DFT results

interstitial H near SiO2 on Si-strained Si0.5Ge0.5(001), 0.4 Å into the amorphous SiO2 from interface 2, bonded to 1 Si at charge +1, bonded to 1 Si at charge -1 by HISS (remark: one site in one model; includes a wider rearrangement of the stack; its rebonding leaves an atom further out short of a bond; its depth differs with its charge; the same calculation in HSE06 missed its lab check) → Fermi level position above the Si0.5Ge0.5 VBM where the stable charge state changes between +1 and 0 0.45 eV